Calculated properties

a-In–Ga–Zn–O with cation ratio In:Ga:Zn = 2:3:1, Ga atom (with a share of the trapped electrons; neighbours O at 1.87, 1.87 and 1.88 Å; nearest metal Ga at 2.44 Å; 1.56 Å from the defect) at an O vacancy (charge 0; the missing O was bonded to 2 Ga and 1 Zn; nearest metals Ga at 1.6 Å, Ga at 1.7 Å, Zn at 2.7 Å, Ga at 3.4 Å and Zn at 3.5 Å) | DFT (r2SCAN) (remark: not checked against measurements; a learned potential made the glass; with the core hole its sign may differ) | initial-state Ga 1s core-level binding energy shift relative to the Ga average in the defect-free film: 0.17 eV | initial-state Ga 1s core-level binding energy shift relative to the same atom in the defect-free structure: 0.13 eV
amorphous Ga-Zn oxide (Ga:Zn = 5:1), Ga atom (bonded to 4 O; 2.39 Å from the defect) at interstitial H (charge -1; as a hydroxyl; nearest metals Ga at 2.4 Å, Ga at 2.6 Å, Zn at 2.6 Å, Ga at 2.7 Å and Zn at 2.9 Å) | DFT (r2SCAN) (remark: not checked against measurements; a learned potential made the glass; metals trap two of the electrons; includes a lasting rearrangement of the glass; without the cell's charged background, about 0.2 eV higher per unit of positive charge; with the core hole its sign may differ) | initial-state Ga 1s core-level binding energy shift relative to the Ga average in the defect-free film: 0.45 eV | initial-state Ga 1s core-level binding energy shift relative to the same atom in the defect-free structure: 0.37 eV
a-In–Ga–Zn–O with cation ratio In:Ga:Zn = 1:4:1, Ga atom (bonded to 4 O; 3.03 Å from the defect) at an O vacancy (charge +2; the missing O was bonded to 2 Ga and 1 Zn; nearest metals Ga at 2.1 Å, Ga at 2.4 Å, Ga at 2.8 Å, Ga at 3.0 Å and Zn at 3.2 Å) | DFT (r2SCAN) (remark: not checked against measurements; a learned potential made the glass; without the cell's charged background, about 0.2 eV higher per unit of positive charge; with the core hole its sign may differ) | initial-state Ga 1s core-level binding energy shift relative to the Ga average in the defect-free film: -0.07 eV | initial-state Ga 1s core-level binding energy shift relative to the same atom in the defect-free structure: 0.07 eV
amorphous ternary oxide containing indium and gallium in a mole ratio of 1 to 1, Ga atom (bonded to 4 O; to 5 O without the defect; 2.18 Å from the defect) at an O vacancy (charge +2; the missing O was bonded to 3 Ga; nearest metals Ga at 2.2 Å, Ga at 2.2 Å, Ga at 2.8 Å, Ga at 2.9 Å and Ga at 3.5 Å) | DFT (r2SCAN) (remark: not checked against measurements; a learned potential made the glass; without the cell's charged background, about 0.2 eV higher per unit of positive charge; with the core hole its sign may differ) | initial-state Ga 1s core-level binding energy shift relative to the Ga average in the defect-free film: 0.59 eV | initial-state Ga 1s core-level binding energy shift relative to the same atom in the defect-free structure: 0.32 eV
amorphous Ga-Zn oxide (Ga:Zn = 2:1), Ga atom (bonded to 4 O; 3.84 Å from the defect) at interstitial H (charge -1; as a hydroxyl; nearest metals Ga at 2.4 Å, Ga at 2.6 Å, Ga at 2.9 Å, Zn at 3.0 Å and Ga at 3.1 Å) | DFT (r2SCAN) (remark: not checked against measurements; a learned potential made the glass; metals trap two of the electrons; without the cell's charged background, about 0.2 eV higher per unit of positive charge; with the core hole its sign may differ) | initial-state Ga 1s core-level binding energy shift relative to the Ga average in the defect-free film: 0.12 eV | initial-state Ga 1s core-level binding energy shift relative to the same atom in the defect-free structure: -0.20 eV
non-crystalline Ga2O3, Ga atom (bonded to 5 O; to 6 O without the defect; 2.27 Å from the defect) at interstitial H (charge -1; as a hydroxyl; nearest metals Ga at 2.3 Å, Ga at 2.3 Å, Ga at 2.4 Å, Ga at 2.5 Å and Ga at 2.9 Å) | DFT (r2SCAN) (remark: not checked against measurements; a learned potential made the glass; metals trap two of the electrons; includes a lasting rearrangement of the glass; without the cell's charged background, about 0.2 eV higher per unit of positive charge; with the core hole its sign may differ) | initial-state Ga 1s core-level binding energy shift relative to the Ga average in the defect-free film: 0.24 eV | initial-state Ga 1s core-level binding energy shift relative to the same atom in the defect-free structure: 0.27 eV
amorphous ternary oxide containing gallium and zinc in a mole ratio of 1 to 1, Ga atom (bonded to 4 O; 1.83 Å from the defect) at an O vacancy (charge +2; the missing O was bonded to 3 Ga; nearest metals Ga at 1.8 Å, Ga at 1.8 Å, Ga at 2.3 Å, Zn at 3.3 Å and Zn at 3.4 Å) | DFT (r2SCAN) (remark: not checked against measurements; a learned potential made the glass; includes a lasting rearrangement of the glass; without the cell's charged background, about 0.2 eV higher per unit of positive charge; with the core hole its sign may differ) | initial-state Ga 1s core-level binding energy shift relative to the Ga average in the defect-free film: 0.20 eV | initial-state Ga 1s core-level binding energy shift relative to the same atom in the defect-free structure: 0.12 eV
a-In–Ga–Zn–O with cation ratio In:Ga:Zn = 1:3:2, Ga atom (bonded to 5 O; 2.36 Å from the defect) at an O vacancy holding one H (charge +1; as H on metal; the missing O was bonded to 1 Ga and 3 Zn; nearest metals Zn at 1.9 Å, Zn at 1.9 Å, Ga at 2.4 Å, Zn at 3.0 Å and Ga at 3.4 Å) | DFT (r2SCAN) (remark: not checked against measurements; a learned potential made the glass; without the cell's charged background, about 0.2 eV higher per unit of positive charge; with the core hole its sign may differ) | initial-state Ga 1s core-level binding energy shift relative to the Ga average in the defect-free film: 0.08 eV | initial-state Ga 1s core-level binding energy shift relative to the same atom in the defect-free structure: 0.30 eV
amorphous Ga-Zn oxide (Ga:Zn = 1:5), Ga atom (bonded to 5 O; 3.75 Å from the defect) at an O vacancy holding one H (charge +1; as H on metal; the missing O was bonded to 1 Ga and 3 Zn; nearest metals Zn at 1.9 Å, Ga at 2.0 Å, Zn at 2.0 Å, Zn at 2.4 Å and Zn at 3.1 Å) | DFT (r2SCAN) (remark: not checked against measurements; a learned potential made the glass; without the cell's charged background, about 0.2 eV higher per unit of positive charge; with the core hole its sign may differ) | initial-state Ga 1s core-level binding energy shift relative to the Ga average in the defect-free film: -0.34 eV | initial-state Ga 1s core-level binding energy shift relative to the same atom in the defect-free structure: -0.29 eV